Task: estimate the r²SCAN result for CuAu3 (Pmmm, No. 47).
Answer: heat of formation 0.0 eV per atom
As measured, CuAu3 (phase not stated) has a formation enthalpy of -16.1 kJ/mol (298 K).

Task: estimate the r²SCAN result for NiCo2Pt12 (I4/m, No. 87).
Answer: heat of formation -0.1 eV per atom

Q: What does r2SCAN+rVV10 give for V2Se5 (Pmmn, No. 59) (remark: doubtful: it includes the strain energy of another functional's geometry)?
A: The heat of formation is -0.4 eV per atom.

Q: What does r²SCAN give for Be2Ge2PSb2As (P1, No. 1)?
A: The heat of formation is -0.1 eV per atom.

Q: What does BEEF-vdW give for Ni3PdCo (R3m, No. 160) (remark: doubtful: it includes the strain energy of another functional's geometry)?
A: The heat of formation is 0.1 eV per atom.

Q: What does vdW-DF-cx give for MoRh3Al2 (P4/mmm) (remark: doubtful: it includes the strain energy of another functional's geometry)?
A: The heat of formation is -0.7 eV per atom.

Q: What does HSE06 give for La2Sr (I4/mmm, No. 139) (remark: doubtful: it includes the strain energy of another functional's geometry)?
A: The heat of formation is 0.1 eV per atom.

Task: estimate the MACE-MPA-0 (machine-learned potential) result for La4FeCuCo2Ge8 (Cm).
Answer: heat of formation -0.7 eV per atom

Task: estimate the r2SCAN+SOC result for Mo5Nb6Ge (Immm, No. 71) (remark: doubtful: it includes the strain energy of another functional's geometry).
Answer: heat of formation -0.2 eV per atom

Task: estimate the PET-OMAD-S (machine-learned potential) result for Bi4In2Ba3 (C2/m, No. 12).
Answer: heat of formation -0.7 eV per atom

Q: What does r2SCAN+SOC give for SnAl3Ga2Ba5 (P-6m2, No. 187)?
A: The heat of formation is -0.5 eV per atom.

Q: What does PET-MAD-S 1.6 (machine-learned potential) give for Nb3TaLi2Na2Te8 (Cm, No. 8)?
A: The heat of formation is -0.8 eV per atom.

Q: What does PBEsol give for Cu4Ge2SeSTe4 (Cm, No. 8)?
A: The heat of formation is -0.1 eV per atom.

Task: estimate the r²SCAN result for GeCr2VSeS5 (P1, No. 1) (remark: doubtful: it includes the strain energy of another functional's geometry).
Answer: heat of formation -0.8 eV per atom

Q: What does PBEsol give for Ga3Al2Zn2Ba (Cm, No. 8)?
A: The heat of formation is -0.2 eV per atom.

Task: estimate the rVV10 result for InSb3S2Te4 (P1).
Answer: heat of formation -0.2 eV per atom

Q: What does PBEsol give for Au4GeO4 (P42/n, No. 86) (remark: doubtful: two programs disagree under PBEsol)?
A: The heat of formation is -0.3 eV per atom.

Q: What does TM give for SbSe2 (C2/m, No. 12) (remark: doubtful: it includes the strain energy of another functional's geometry)?
A: The heat of formation is -0.2 eV per atom.

Task: estimate the PBEsol result for Hg4STe3 (P-4m2, No. 115).
Answer: heat of formation -0.1 eV per atom

Task: estimate the r²SCAN result for Zn2Cd3MgTe5Se (Cm, No. 8).
Answer: heat of formation -0.6 eV per atom

Q: What does MACE-MPA-0 (machine-learned potential) give for SnAuSb (R3, No. 146)?
A: The heat of formation is -0.1 eV per atom.

Q: What does HSE06 give for PoGa2Se4 (I4/m, No. 87) (remark: doubtful: it includes the strain energy of another functional's geometry)?
A: The heat of formation is -0.5 eV per atom.

Task: estimate the PBEsol result for Ba3Au2Ge4 (C2/m).
Answer: heat of formation -0.7 eV per atom

Task: estimate the HSE06 result for NiPd2VGe2 (P21/m, No. 11) (remark: doubtful: it includes the strain energy of another functional's geometry).
Answer: heat of formation -0.4 eV per atom

Task: estimate the r²SCAN result for Ag4Cd2SnPbTe8 (Amm2).
Answer: heat of formation -0.2 eV per atom

Task: estimate the MACE-MPA-0 (machine-learned potential) result for MgIn7La4Pt2Li2 (P1).
Answer: heat of formation -0.6 eV per atom

Q: What does PBEsol give for ReAgKCl6 (P312, No. 149)?
A: The heat of formation is -0.9 eV per atom.

Q: What does PBEsol give for IrPdYb (Imma, No. 74) (remark: doubtful: two programs disagree under PBEsol)?
A: The heat of formation is -0.6 eV per atom.

Task: estimate the LAK result for Li2S (P63/mmc) (remark: doubtful: it includes the strain energy of another functional's geometry).
Answer: heat of formation -1.3 eV per atom
As measured, Li2S (cubic, Fm-3m) has a formation enthalpy of -447 kJ/mol.

Task: estimate the LDA result for PdSr2Ge2 (C2/m, No. 12) (remark: doubtful: it includes the strain energy of another functional's geometry).
Answer: heat of formation -0.8 eV per atom

Q: What does r²SCAN give for SnGe5C2 (Pmm2, No. 25)?
A: The heat of formation is 0.6 eV per atom.

Q: What does r2SCAN+rVV10 give for HfNi3Ge2 (P63/mmc) (remark: doubtful: it includes the strain energy of another functional's geometry)?
A: The heat of formation is -0.5 eV per atom.